Calculated properties

## TiW2NbCo8 [P3m1]
DFT (r2SCAN) results
net magnetic moment μ: 1.18 μB/atom